Computed values

| Compound | Functional | Length of the Ti-C bond to the dissociating ligand before dissociation [Å] | Wiberg-Mayer bond order to the leaving group (total) | Relaxed force constant of the breaking bond [N/m] | Bader charge of the leaving ligand in the reactant [e] | Bond snapping energy (electronic, unrelaxed fragments) [kJ mol⁻¹] |
|---|---|---|---|---|---|---|
| gas-phase reaction TiCl4(CO) → TiCl4 + CO | PBE0-D3(BJ) | 2.409 | 0.27 | 28 | 0.01 | 33 |
| gas-phase reaction Ti(CH2SiMe3)Cl3 → TiCl3 + CH2SiMe3 | PBE0-D3(BJ) | 1.994 | 0.98 | 220 | -0.30 | 289 |
| gas-phase reaction Ti(CF3)(NMe2)3 → Ti(NMe2)3 + CF3 | PBE0-D3(BJ) | 2.190 | 0.63 | 160 | -0.67 | 350 |